crystal  symmetry  functional  charge neutrality level above the VBM [eV]
Ga7 Hg4 In1 O16  C2/m  an estimate of the branch point (r2SCAN+rVV10)  2.49
O6 Sn1 Tl2 Zn1  Ibca  an estimate of the branch point (r2SCAN)  2.10
As1 Ba1 Cd1 F1  P4/nmm  an estimate of the branch point (r2SCAN+rVV10)  -0.08
Ge1 N4 Sn1 Zn2  Pmn2$_1$  an estimate of the branch point (r2SCAN)  1.42
Br1 Cl1 In2  Pmc2$_1$  an estimate of the branch point (r2SCAN+rVV10)  0.26
Ge1 In2 Mg1 N4  I-42m  an estimate of the branch point (r2SCAN)  1.70
In4GaN5  Cmc21  an estimate of the branch point (r2SCAN)  1.43
Ge2 O7 Tl2  C2/m  an estimate of the branch point (r2SCAN)  2.67
Bi2 Ge1 O5  Cmc2$_1$  an estimate of the branch point (r2SCAN)  1.91
Hg5Al2Te8  I-4m2  an estimate of the branch point (r2SCAN+rVV10)  0.50
Bi1 In1 Mg1 O6 Zn1  Pna2$_1$  an estimate of the branch point (r2SCAN)  2.82
Ga1 In1 N2  Pna2$_1$  an estimate of the branch point (r2SCAN+rVV10)  1.58